Cu3Au-type PtNi<sub>3</sub> (111), 8.4 Å film / DFT (LDA) / electronic density of states near the Fermi level (within about 0.2 eV): 1.853 states/eV per atom / DOS spin polarization near E<sub>F</sub>: -70.17 % / maximum spin magnetic moment on a single atom: 0.691 μ_B
ordered Hf<sub>0.8</sub>Zr<sub>0.2</sub>N (010) (space group Immm, #71), 9.0 Å film / optB88-vdW / electronic density of states near the Fermi level (within about 0.2 eV): 0.434 states/eV per atom
IrCo<sub>3</sub> (110) (space group Cmc2<sub>1</sub>, #36), 13.1 Å film / DFT-PBE / electronic density of states near the Fermi level (within about 0.2 eV): 1.195 states/eV per atom / DOS spin polarization near E<sub>F</sub>: -41.98 % / maximum spin magnetic moment on a single atom: 1.926 μ_B
SrPtSi (001) (space group P2<sub>1</sub>3, #198), 9.7 Å film / WC / electronic density of states near the Fermi level (within about 0.2 eV): 0.510 states/eV per atom
B1 zirconium carbide (001), 9.4 Å film / DFT-PBE / electronic density of states near the Fermi level (within about 0.2 eV): 0.178 states/eV per atom
Hf2V2CN3 (space group C2/m) / DFT (LDA) / electronic density of states near the Fermi level (within about 0.2 eV): 0.494 states/eV per atom
MoCrSi<sub>2</sub> (001) (space group P2<sub>1</sub>, #4), 9.4 Å film / DFT-PBEsol (remark: doubtful) / electronic density of states near the Fermi level (within about 0.2 eV): 0.771 states/eV per atom
orthorhombic dimolybdenum carbide (001), 10.4 Å film / DFT-PBEsol / electronic density of states near the Fermi level (within about 0.2 eV): 0.719 states/eV per atom
Ge<sub>2</sub>SiC (11-20) (space group P3m1, #156), 5.4 Å film / DFT-PBE / electronic density of states near the Fermi level (within about 0.2 eV): 0.615 states/eV per atom
TiMoSi4 (space group F222) / DFT-r2SCAN / electronic density of states near the Fermi level (within about 0.2 eV): 0.313 states/eV per atom
CoAg (11-20) (space group P-6m2, #187), 6.7 Å film / DFT-PBEsol / electronic density of states near the Fermi level (within about 0.2 eV): 1.194 states/eV per atom / DOS spin polarization near E<sub>F</sub>: -73.32 % / maximum spin magnetic moment on a single atom: 1.831 μ_B
B20 nickel monosilicide (001) (space group P2<sub>1</sub>3, #198), 9.0 Å film / DFT-r2SCAN / electronic density of states near the Fermi level (within about 0.2 eV): 0.305 states/eV per atom
Hf<sub>2</sub>W<sub>2</sub>N<sub>5</sub> (010) (space group C2/m, #12), 8.5 Å film / rev-vdW-DF2 / electronic density of states near the Fermi level (within about 0.2 eV): 0.254 states/eV per atom
Zr2Fe (space group I4/mcm), (101) surface, 8.3 Å film / DFT-r2SCAN / electronic density of states near the Fermi level (within about 0.2 eV): 1.139 states/eV per atom
PtSn<sub>4</sub> (001) (space group Ccce, #68), 6.5 Å film / DFT-PBE / electronic density of states near the Fermi level (within about 0.2 eV): 0.522 states/eV per atom
MnFeNi (space group P3m1) / DFT-PBE / electronic density of states near the Fermi level (within about 0.2 eV): 1.278 states/eV per atom / avg. Fermi velocity v<sub>F</sub>: 2.801 10⁵ m/s
Ti<sub>2</sub>W<sub>3</sub> (100) (space group C2/m, #12), 12.9 Å film / DFT-PBEsol / electronic density of states near the Fermi level (within about 0.2 eV): 1.196 states/eV per atom
ordered Hf<sub>0.5</sub>Ti<sub>0.5</sub>NbC<sub>2</sub> (010) (space group C2/m, #12), 7.9 Å film / DFT (LDA) / electronic density of states near the Fermi level (within about 0.2 eV): 0.328 states/eV per atom
aluminum, slab model of the (0001) surface, about 12 Å thick, with Ge for the outermost Al / DFT-r2SCAN (remark: doubtful) / electronic density of states near the Fermi level (within about 0.2 eV): 0.387 states/eV per atom
BaPd<sub>2</sub>SbBi (010) (space group Pmm2, #25), 7.3 Å film / DFT-r2SCAN / electronic density of states near the Fermi level (within about 0.2 eV): 0.736 states/eV per atom
TiGa<sub>3</sub> (space group Pm-3m, #221) / DFT (LDA) / electronic density of states near the Fermi level (within about 0.2 eV): 0.566 states/eV per atom / avg. Fermi velocity v<sub>F</sub>: 5.567 10⁵ m/s
ScAg2 (space group I4/mmm), (001) surface, 17.9 Å film / optB88-vdW / electronic density of states near the Fermi level (within about 0.2 eV): 0.655 states/eV per atom
BaAl<sub>4</sub> (space group I4/mmm, #139) / RPBE / electronic density of states near the Fermi level (within about 0.2 eV): 0.267 states/eV per atom
RhCo (10-11) (space group R-3m, #166), 4.5 Å film / DFT-PBE / electronic density of states near the Fermi level (within about 0.2 eV): 1.290 states/eV per atom / DOS spin polarization near E<sub>F</sub>: -17.02 % / maximum spin magnetic moment on a single atom: 1.847 μ_B